TaNbIr₆ (space group P6̄m2, no. 187), biaxially strained by +1.5% in the (0001) plane / TM / volume: 15.0 Å³ per atom
chromium titanium aluminum carbide (space group P6₃/mmc, no. 194) / r²SCAN (remark: doubtful: it includes the strain energy of another functional's geometry) / formation energy: -0.42 eV per atom
MnCu₃Fe₆Al₆ (space group C2, no. 5), biaxially strained by +0.5% in the (010) plane / GGA-PBEsol / lattice constant a: 4.951 Å / lattice constant b: 16.18 Å / lattice constant c: 4.951 Å / density: 6.618 g/cm³ / mean distance to the nearest neighbour: 2.418 Å / shortest distance from Cu to its first shell of neighbours: 2.454 Å
TiAl₅TaMn₂ (space group Cm, no. 8) / r²SCAN / density of states within about 0.2 eV of the Fermi level: 0.626 states/eV per atom
Co₂Ga₂Se₅ (space group P3̄m1, no. 164), under 4.5 GPa / HSE (remark: doubtful) / density of states within about 0.2 eV of the Fermi level: 0.142 states/eV per atom
Sc₃CoAl (space group P6₃/mmc, no. 194) / r²SCAN / volume: 20.0 Å³ per atom
Ag2CuAsSe4 (space group Aem2) / PET-MAD-S 1.6 (machine-learned potential) / formation energy: -0.09 eV per atom
LiNbIrAl (space group F4̄3m, no. 216) / r²SCAN / computed smallest direct gap: 1.094 eV
MnFe₃Ge₄ (space group R3, no. 146), at the lattice parameters of MnFe₃Si₄ / r²SCAN / magnetic moment: 0.65 μB per atom
V₃IrN (space group Pm3̄m, no. 221) / PET-OMat-S (machine-learned potential) / shear modulus (Hill average): 81.76 GPa / Young's modulus (Hill average): 222.1 GPa / elastic constant C11: 442.7 GPa / elastic constant C12: 170.4 GPa / elastic constant C44: 57.37 GPa / Poisson's ratio (Hill average): 0.358
holmium monoselenide (space group I4/mmm, no. 139) / LDA / magnetic moment: 0.00 μB per atom
VIr₂ (space group Cmcm, no. 63) / SevenNet-0 (machine-learned potential) / lowest optical phonon at the zone centre (negative if imaginary): 61.67 cm⁻¹
BeAg₂SiTeSe₃ (space group P1, no. 1) / GGA-PBEsol / volume: 23.1 Å³ per atom
CaMoS₄ (space group I4₁/a, no. 88) / rMS-RPBEl / hole mass (harmonic mean over directions): 1.257 m_e
Sb4Te4Se3S (space group P1) / optB86b-vdW / computed band gap: 0.00 eV
YAl₃O₆ (space group R3̄, no. 148) / vdW-DF (remark: doubtful: it includes the strain energy of another functional's geometry) / formation energy: -3.17 eV per atom